- carbon in Fd-3m, no. 227, under hydrostatic tension: r²SCAN C–C bond length (most elongated bond, mean linear strain ε = 10%) 1.695 Å, C–C bond length (most elongated bond, mean linear strain ε = 12%) 1.726 Å, C–C bond length (most elongated bond, mean linear strain ε = 14%) 1.757 Å, C–C bond length (most elongated bond, mean linear strain ε = 16%) 1.787 Å, C–C bond length (most elongated bond, mean linear strain ε = 18%) 1.818 Å, C–C bond length (most elongated bond, mean linear strain ε = 20%) 1.849 Å